Calculated properties

Task: estimate the DFT-r2SCAN result for the (130) surface of NbW3Mo2 (Imma).
Answer: surface energy γ 3.38 J/m^2

Task: estimate the DFT-r2SCAN result for the (110) ZrNiSb surface (F-43m, no. 216) (NM calculation).
Answer: surface energy γ 1.11 J/m^2